Calculated properties

HSE06 + SOC predicts that CuIn2AsS2 (I-4m2) has a largest eigenvalue of the hole effective mass tensor of 0.93 mₑ, a m$_{dh}$* of 1.2 mₑ and a 300 K effective density of valence-band states N$_{V}$ of 3.5e+19 cm⁻³.